Within r2SCAN, PtAl4 in Cmmm, no. 65 is found to have an rms Fermi velocity of 8.96 10⁵ m/s, a plasma frequency along the a axis of 6.84 eV, a Drude plasma frequency for E ∥ b of 5.39 eV and a c-axis plasma frequency of 5.62 eV. PtZn4 in Im-3m, no. 229 was studied in r2SCAN, where its rms Fermi velocity equals 3.02 10⁵ m/s, its plasma frequency along the a axis equals 1.22 eV, its Drude plasma frequency for E ∥ b equals 1.22 eV and its c-axis plasma frequency equals 1.22 eV.